Computed values

Formula	Symmetry	Method	Result
RhAlLi₄O₆	C2	r2SCAN meta-GGA	volume 8.5 Å³ per atom
Ag₂O₅Se	Pnnm	r2SCAN meta-GGA	volume 17.0 Å³ per atom
Ti2Co4GaGe	R-3m	r2SCAN meta-GGA	interband ε2 (3 eV) 32; interband ε2 (5 eV) 9.7
AuRhTa₆	Pm-3	r2SCAN meta-GGA	permittivity at 633 nm (ε1) -1.1; permittivity at 633 nm (ε2) 35
TaNi2TeSe2	P21/m	r2SCAN+rVV10	shear modulus 19.4 GPa; Young's modulus 49.4 GPa; Poisson ratio 0.27; density 7.68 g/cm³; hydrostatic bulk modulus 26.7 GPa; universal anisotropy index 6.7
Sr3GdRhO6	R-3c	r2SCAN meta-GGA	mean electron mass 4.90 electron masses
NiCaF₄	C2/c	r2SCAN+U	largest spin moment within a sphere 1.74 μB
Rb₂OHI	P2₁/m	r2SCAN + spin-orbit coupling	valence spin splitting 0.00 meV; valence spin splitting coefficient α 0.00 eV Å; conduction spin splitting 0.00 meV; conduction spin splitting coefficient α 0.00 eV Å